HfO2 (space group Pca21), Ti on Hf's site next to interstitial H, charge -3, spin 1, about C1 symmetry, nucleus: Hf with 7 O at 2.06 to 2.23 Å, 3.37 Å from the atom with the most spin
functional: hybrid DFT (HSE06)
remark: hardly checked against measurements for such a metal; the electron may be partly the host's own; the isotropic part lacks core polarization
¹⁷⁷Hf principal hyperfine coupling constant (smallest in magnitude): 2.92 MHz
hafnium-177 hyperfine interaction tensor eigenvalue with the middle absolute value: 3.07 MHz
hafnium-177 hyperfine interaction tensor eigenvalue farthest from zero: 3.33 MHz